DFT results

Formula  Symmetry  Case  Theory  Result
1T-PdSe2  P-3m1  -  r²SCAN+rVV10  mean surface energy of the equilibrium shape 0.50 J/m²; share of the equilibrium shape on its main form of face 38 %; flatness of the equilibrium shape 2.27; elongation of the equilibrium shape 1; sphericity of the equilibrium shape 0.82; formation energy of a 5 nm particle -0.234 eV per atom
Zr5Cd2B8  P-3m1  -  r2SCAN  mean surface energy of the equilibrium shape 1.68 J/m²; share of the equilibrium shape on its main form of face 54 %; flatness of the equilibrium shape 2.5; elongation of the equilibrium shape 1; sphericity of the equilibrium shape 0.79; formation energy of a 5 nm particle -0.668 eV per atom
NaLi2In4Rh5F30  P-3  -  r2SCAN  mean surface energy of the equilibrium shape 0.64 J/m²; share of the equilibrium shape on its main form of face 49 %; flatness of the equilibrium shape 1.84; elongation of the equilibrium shape 1; formation energy of a 5 nm particle -2.299 eV per atom
Hf₂CN  Fd3̄m  face: (5 1 1)  r2SCAN  mean surface energy of the equilibrium shape 1.77 J/m²; flatness of the equilibrium shape 1; elongation of the equilibrium shape 1; formation energy of a 5 nm particle -1.362 eV per atom; share of the equilibrium shape on {511} 0.0 %